DFT results

(10-10) face of beta-Si3N4 carrying 4.5 NH2 and 4.5 NH groups per square nanometer, etch step (*N)3Si(NH2) + HF(g) + NH3(g) → (*N)3SiF + NH3(g) + NH3(g) (HF replacing NH2, with NH3 as the proton's relay), A_cell = 1.32 nm² by rev-vdW-DF2//r²SCAN+rVV10 (remark: r2SCAN+rVV10 missed its lab check on barriers) -> activation energy from the adsorbed state 0.81 eV